Computed values

Crystal	Symmetry	System	Method	Result	measured
AlGaCu₂Te₄	I4̄, #82	-	DFT (r2SCAN)	E_f -0.38 eV per atom	-
LiNiSbO4	Imma	-	r2SCAN+rVV10	maximum atomic magnetic moment μ_max 1.64 μ_B; saturation magnetization 0.00 T; magnetic energy difference ΔE = E_other − E_FM (lowest-energy other order) -5 meV per magnetic atom	-
Sc₂Sr₂O₅	Ima2, #46	-	DFT (r2SCAN)	minimum vertical gap E_g,dir of the model's initial r²SCAN bands 3.73 eV	-
Sb₈Te₃	R3̄m, #166	-	r2SCAN+D4	cell volume per atom 31.8 Å^3/atom	-
Ti₄KN₅	R3̄m, #166	-	PBEsol+DMFT at 600 K, paramagnetic	DMFT mass enhancement 1/Z 1.18; electronic specific heat coefficient γ per formula unit from dynamical mean-field theory 5.5 mJ/(mol K²); DMFT instantaneous local magnetic moment 1.42 μ_B; DMFT local moment m_loc on long timescales 0.09 μ_B; calculated paramagnetic-phase band gap from dynamical mean-field theory 0.0 eV	-
rock-salt CaTe	Fm-3m	-	diffusion Monte Carlo on cohesion (with LDA's fixed nodes)	diffusion Monte Carlo cohesive energy 4.06 eV per atom	cohesive energy 662 kJ/mol (heats of formation)
SnAc₃I₃	I4₁32, #214	compare: elements	RPBE	bandgap computed using the RPBE functional 0.00 eV	-
V3MoO6	R3	-	r2SCAN+U+rVV10	ρ 5.44 g/cc; decomposition energy ΔE_d (compound minus competing phases) 14 meV per atom	-